Computed values

Crystal & Space group & Case & Theory & Remark & Result \\
\hline
RuTiO$_{4}$ (001) surface & P2$_{1}$/c & film 9.7 angstroms in thickness & LDA & - & electronic DOS in a window of about ±0.2 eV centered on the Fermi energy 0.456 states/eV per atom \\
RbGeSbBr$_{6}$ & P312 & neutral Rb self-interstitial (Rb$_{\mathrm{i}}$), 27-site supercell & WC & doubtful: the cell's symmetry or starting geometry may have kept it from a lower structure & largest local spin magnetic moment μ$_{spin}$ 0.573 μB \\